First-principles data

At the DFT (r2SCAN) level, ZnSc2O4 spinel (at 600 K) shows a cubic-to-harmonic force ratio in percent at classical thermal displacements of 23, a four-phonon percentage of the total scattering rate of heat-carrying phonons of 10 and a coherences' conductivity κ_C as a percentage of total lattice thermal conductivity of 10.

At the r²SCAN+U level, rutile NiF2 (space group P4_2/mnm) (at 300 K) shows a cubic-to-harmonic force ratio in percent at classical thermal displacements of 20, a four-phonon percentage of the total scattering rate of heat-carrying phonons of 10 and a coherences' conductivity κ_C as a percentage of total lattice thermal conductivity of 1.

At the DFT (r2SCAN) level, TbPS (space group Pnma) (at 300 K) shows a cubic-to-harmonic force ratio in percent at classical thermal displacements of 17, a four-phonon percentage of the total scattering rate of heat-carrying phonons of 5 and a coherences' conductivity κ_C as a percentage of total lattice thermal conductivity of 3.

At the r²SCAN+U level, MnInO3 (space group P63cm) (at 300 K) shows a cubic-to-harmonic force ratio in percent at classical thermal displacements of 16, a four-phonon percentage of the total scattering rate of heat-carrying phonons of 9 and a coherences' conductivity κ_C as a percentage of total lattice thermal conductivity of 12.

According to r²SCAN+rVV10, BiTeCl (space group P63mc) (at 600 K) has a cubic-to-harmonic force ratio in percent at classical thermal displacements of 28, a four-phonon percentage of the total scattering rate of heat-carrying phonons of 21 and a coherences' conductivity κ_C as a percentage of total lattice thermal conductivity of 8.

At the DFT (r2SCAN) level, Ni3B (space group Pnma) (at 600 K) shows a cubic-to-harmonic force ratio in percent at classical thermal displacements of 25, a four-phonon percentage of the total scattering rate of heat-carrying phonons of 13 and a coherences' conductivity κ_C as a percentage of total lattice thermal conductivity of 15.

At the DFT (r2SCAN) level, RbCuO (space group I4/mmm) (at 300 K) shows a cubic-to-harmonic force ratio in percent at classical thermal displacements of 25, a four-phonon percentage of the total scattering rate of heat-carrying phonons of 10 and a coherences' conductivity κ_C as a percentage of total lattice thermal conductivity of 9.

According to r²SCAN+rVV10, Ho2CdS4 (space group Fd-3m) (at 600 K) has a cubic-to-harmonic force ratio in percent at classical thermal displacements of 28, a four-phonon percentage of the total scattering rate of heat-carrying phonons of 20 and a coherences' conductivity κ_C as a percentage of total lattice thermal conductivity of 8.

At the r²SCAN+U level, VO(SeO3) (space group P2_1/c) (at 300 K) shows a cubic-to-harmonic force ratio in percent at classical thermal displacements of 15, a four-phonon percentage of the total scattering rate of heat-carrying phonons of 13 and a coherences' conductivity κ_C as a percentage of total lattice thermal conductivity of 11.

At the DFT (r2SCAN) level, Y3RuO6 (space group R-3) (at 600 K) shows a cubic-to-harmonic force ratio in percent at classical thermal displacements of 19, a four-phonon percentage of the total scattering rate of heat-carrying phonons of 7 and a coherences' conductivity κ_C as a percentage of total lattice thermal conductivity of 18.

At the r²SCAN+rVV10 level, HfCl4 (space group P2/c) (at 300 K) shows a cubic-to-harmonic force ratio in percent at classical thermal displacements of 19, a four-phonon percentage of the total scattering rate of heat-carrying phonons of 20 and a coherences' conductivity κ_C as a percentage of total lattice thermal conductivity of 12.

According to DFT (r2SCAN), YOF (space group Pbca) (at 600 K) has a cubic-to-harmonic force ratio in percent at classical thermal displacements of 20, a four-phonon percentage of the total scattering rate of heat-carrying phonons of 13 and a coherences' conductivity κ_C as a percentage of total lattice thermal conductivity of 38.

At the r²SCAN+rVV10 level, orthorhombic SiSe2 (space group Ibam) (at 300 K) shows a cubic-to-harmonic force ratio in percent at classical thermal displacements of 16, a four-phonon percentage of the total scattering rate of heat-carrying phonons of 19 and a coherences' conductivity κ_C as a percentage of total lattice thermal conductivity of 2.

According to r²SCAN+U, o-DyMnO3 (at 300 K) has a cubic-to-harmonic force ratio in percent at classical thermal displacements of 15, a four-phonon percentage of the total scattering rate of heat-carrying phonons of 7 and a coherences' conductivity κ_C as a percentage of total lattice thermal conductivity of 8.

At the DFT (r2SCAN) level, Tb(SeO3)Cl (space group Pnma) (at 300 K) shows a cubic-to-harmonic force ratio in percent at classical thermal displacements of 16, a four-phonon percentage of the total scattering rate of heat-carrying phonons of 23 and a coherences' conductivity κ_C as a percentage of total lattice thermal conductivity of 12.

According to DFT (r2SCAN), scheelite LiYF4 (at 600 K) has a cubic-to-harmonic force ratio in percent at classical thermal displacements of 27, a four-phonon percentage of the total scattering rate of heat-carrying phonons of 14 and a coherences' conductivity κ_C as a percentage of total lattice thermal conductivity of 23.